{"compound": "tetragonal PdNi2Al3 intermetallic", "space_group": "P4/mmm, tetragonal", "system": "(101) face, 5.5 Å thick film", "method": "HISS", "calculated band gap Eg [eV]": 0.00}
{"compound": "trigonal silver hafnium chloride Ag2HfCl6", "space_group": "P-31m, trigonal", "system": "freestanding sheet, 2 ML", "method": "HSE06+D3", "ionization potential [eV]": 7.94}
{"compound": "Ti2Cu3Si", "space_group": "P63/mmc", "system": "(10-10) surface, 12.6 Å film", "method": "PBEsol", "surface energy γ [J m⁻²]": 2.11}
{"compound": "rhombohedral InGa3Se3S", "space_group": "R3m, rhombohedral", "system": "neutral Ga(Se) defect (site 1 of 3), simulation box of 32 atoms", "method": "rVV10", "remark": "doubtful: the moment doesn't fit the electron count, so bands are partly filled on this k-mesh", "total magnetization of the cell [μB]": 0.630, "largest atomic spin magnetic moment [μB]": 0.109}
{"compound": "GeSc2Te4", "space_group": "I-4m2", "method": "HSE06", "calculated minimum direct energy gap [eV]": 0.806}
{"compound": "Na3GaF6", "space_group": "R-3", "system": "Pb substituting for Ga, 1 in 4", "method": "PBEsol+D3(BJ)", "total magnetization of the cell [μB]": 1, "largest atomic spin magnetic moment [μB]": 0.313}
{"compound": "monoclinic indium gallium aluminum antimonide InGa4AlSb6", "space_group": "Pm, monoclinic", "method": "r²SCAN", "unit cell dimension a [Å]": 7.608, "unit-cell parameter b [Å]": 4.386, "length of lattice vector c [Å]": 10.76}
{"compound": "tetragonal zirconium platinum nickel silicide Zr2PtNi3Si4", "space_group": "P-4m2, tetragonal", "system": "neutral V(Ni) defect (4-fold site), relative to the pure elements, supercell of 40 atoms", "method": "MACE-MPA-0 (machine-learned potential)", "ΔEf [eV]": 1.61}
{"compound": "rhombohedral YZrPSe", "space_group": "R3m, rhombohedral", "system": "neutral Se(i) defect, simulation box of 28 atoms", "method": "v2-sregTM", "DOS within ~0.4 eV of EF [states/eV per atom]": 0.355}
{"compound": "Hf3Mn2Ir", "space_group": "P4/mmm", "system": "(101) surface, 12.0 Å film", "method": "LDA", "magnetization M [Bohr magnetons per atom]": 0.33}
{"compound": "Ti2Ag3", "space_group": "P4/nmm", "method": "HSE06", "remark": "doubtful: it includes the strain energy of another functional's geometry", "E_form [eV atom⁻¹]": 0.05}
{"compound": "SrMgAg intermetallic", "system": "(100) surface slab, thickness: approx. 9 Å, indexing: ordered cell, substitution: Cu for outermost Ag", "method": "HSE12+SOC", "DOS within ~0.2 eV of EF [states/eV per atom]": 0.411}
{"compound": "InAlGaP2As", "space_group": "C2", "method": "LDA", "remark": "doubtful: it includes the strain energy of another functional's geometry", "ΔH_mix relative to InAl2P2As (Imm2) and InGa2P2As (Imm2) [meV per atom]": 1.626}
{"compound": "orthorhombic Mg4Sn3 intermetallic", "space_group": "Immm, orthorhombic", "method": "r²SCAN", "V/N [A^3/atom]": 23.3}
{"compound": "tetragonal Cr8Co intermetallic", "space_group": "I4/mmm, tetragonal", "system": "neutral C(i) defect, supercell of 27 atoms, under cobalt-rich conditions", "method": "PBEsol", "ΔEf [eV]": 0.26}
{"compound": "tetragonal rubidium magnesium antimonide RbMgSb(100)", "space_group": "P4/nmm, tetragonal", "system": "17.0 Å thick film", "method": "HSE06", "calculated band gap Eg [eV]": 1.45}
{"compound": "rhombohedral silver bromide AgBr3(10-10)", "space_group": "R-3m, rhombohedral", "system": "12.1 Å thick film", "method": "r²SCAN", "average distance from each atom to its closest neighbor [Å]": 2.588, "slab thickness between the outermost nuclei [Å]": 12.38, "shortest interatomic distance [Å]": 2.425}
{"compound": "Ag9Cu", "space_group": "P4/m", "system": "(101) surface, 6.8 Å film", "method": "PBEsol", "calculated band gap Eg [eV]": 0.00}
{"compound": "rhombohedral Co3Al4 intermetallic", "space_group": "R-3m, rhombohedral", "system": "(0001) face, 6.4 Å thick film", "method": "WC", "DOS within ~0.2 eV of EF [states/eV per atom]": 0.659}
{"compound": "TaSn2", "space_group": "P6422", "system": "(0001) surface, 9.8 Å film", "method": "r2SCAN-L", "DOS within ~0.2 eV of EF [states/eV per atom]": 0.983}
{"compound": "tetragonal barium gold indium antimonide Ba2Au4In3Sb", "space_group": "P-4m2, tetragonal", "system": "neutral V(Ba) defect, simulation box of 30 atoms", "method": "r2SCAN+SOC", "DOS within ~0.4 eV of EF [states/eV per atom]": 0.460}
{"compound": "hexagonal CaCu2Zn3 intermetallic", "space_group": "P6/mmm, hexagonal", "system": "neutral V(Ca) defect, simulation box of 36 atoms", "method": "WC", "DOS within ~0.4 eV of EF [states/eV per atom]": 0.425}
{"compound": "tetragonal BaBiS2F(101)", "space_group": "P4/nmm, tetragonal", "system": "11.8 Å thick film", "method": "HSE06", "electron affinity [eV]": 3.73}
{"compound": "Ta3NbV", "space_group": "C2/m", "system": "(100) surface, 6.6 Å film", "method": "r²SCAN", "DOS within ~0.2 eV of EF [states/eV per atom]": 1.399}
{"compound": "LaCoBC", "space_group": "P4/nmm", "system": "(001) surface, 7.7 Å film", "method": "PBEsol", "work function [eV]": 2.78}
{"compound": "orthorhombic Au5Ag6Cu intermetallic", "space_group": "Immm, orthorhombic", "system": "neutral V(Au) defect (site 3 of 3), relative to the pure elements, supercell of 36 atoms", "method": "r²SCAN", "ΔEf [eV]": 1.08}
{"compound": "orthorhombic francium nickel telluride Fr2Ni3Te4(110)", "space_group": "Fmmm, orthorhombic", "system": "11.4 Å thick film", "method": "HISS", "remark": "doubtful: it includes the strain energy of another functional's geometry", "surface energy γ [J m⁻²]": 0.62}
{"compound": "monoclinic CaAl2SiO6", "space_group": "Cc, monoclinic", "system": "Ge(Si) defect, 1/4 substitution", "method": "r2SCAN0", "calculated largest eigenvalue gap in the neighborhood of the Fermi level [eV]": 7.382, "calculated ε(lowest unoccupied) − ε(highest occupied) [eV]": 7.382}
{"compound": "tetragonal hafnium titanium indium carbide Hf2Ti4In2C(101)", "space_group": "I4/mmm, tetragonal", "system": "14.7 Å thick film", "method": "vdW-DF3-opt2", "work function [eV]": 4.49}
{"compound": "orthorhombic RuAl2 intermetallic", "space_group": "Fddd, orthorhombic", "system": "Sr(Ru) defect, 1/8 substitution", "method": "MN12-SX", "calculated ε(lowest unoccupied) − ε(highest occupied) [eV]": 0.000, "largest atomic spin magnetic moment [μB]": 0.001}
{"compound": "tetragonal cobalt gold selenide Co2AuSe4", "space_group": "I41/amd, tetragonal", "system": "Cl(Se) defect, 1/16 substitution", "method": "optB88-vdW", "remark": "doubtful: it includes the strain energy of another functional's geometry", "substitution energy [eV]": -0.39}
{"compound": "orthorhombic hafnium titanium oxide HfTi3O8", "space_group": "Immm, orthorhombic", "system": "F(O) defect (site 2 of 3), 1/32 substitution", "method": "HSE06", "substitution energy [eV]": -0.60}